First-principles data

Crystal & Space group & Case & Method & Remark & Result \\
\hline
Al$_{2}$Zr$_{5}$C$_{3}$ & C2/m, no. 12 & - & r²SCAN & - & unit-cell edge length a 5.767 Å; b-axis lattice constant 3.329 Å; lattice parameter c 17.36 Å \\
tetragonal Fe2B & I4/mcm & neutral B vacancy, 24-atom cell & GGA-PBEsol & - & electronic density of states near the Fermi level (within about 0.4 eV) 0.938 states/eV per atom; spin polarization near the Fermi level -0.27 %; net μ$_{spin}$ per cell 27 μB; maximum local spin moment 1.857 μB \\
SnC & P3m1, no. 156 & (11-20) slab, 7.2 Å film & DFT-LDA & doubtful: it includes the strain energy of another functional's geometry & surface energy γ 1.1 J/m^2 \\
W$_{2}$S$_{3}$Se & C2/m, no. 12 & 2D slab, 2 layers & optB88-vdW & - & calculated band-gap energy 1.4 eV \\
W3Mo & R-3m & Cr substituting for Mo, under +1% of biaxial strain in the (0001) plane ({111} on the underlying cubic axes), 12.5% Cr & GGA-PBE & - & unit-cell edge length a 9.084 Å; lattice parameter c 2.713 Å; average nearest-neighbor distance at the 8-coordinate dopant site 2.737 Å; lattice volume change on a per-atom basis -0.502 % \\
SnSi$_{4}$C$_{3}$Ge$_{2}$ & R3m, no. 160 & - & GGA-PBE & - & unit-cell edge length a 3.504 Å; lattice parameter c 44.36 Å; theoretical density 4.354 g/cm³; ⟨d$_{NN}$⟩ 2.075 Å; closest atom–atom distance 1.864 Å \\
NbTaC & P3m1, no. 156 & - & PET-OMAD-S (machine-learned potential) & - & E$_{form}$ -0.6 eV atom⁻¹ \\
CoPtO$_{2}$ & R-3m, no. 166 & - & GGA-PBEsol & - & ⟨v$_{F}$⟩ 5.873 10⁵ m/s \\